Computed values

With HSE06 hybrid DFT, we obtain for As_{Se} in Ge₄SeS₃ (P-1) (an ordered alloy) (remark: not checked against measurements) a maximum stable charge state, q_max of 0.00 e and a lowest stable net charge of -1 e.